Calculated properties

[DFT-r2SCAN] Mn3GeC (I4/mcm): shear modulus = 92.3 GPa, Young's modulus = 228 GPa, Poisson ratio = 0.23, density = 7.12 g/cm³, hydrostatic bulk modulus = 142 GPa, universal anisotropy index = 0.66